First-principles data

CHCHC on the (111) surface of platinum by rev-vdW-DF2 => shortest C–Pt bond length between adsorbate and surface 1.96 Å, adsorbate C–C bond length 1.43 Å, longest intra-adsorbate C-H bond length 1.10 Å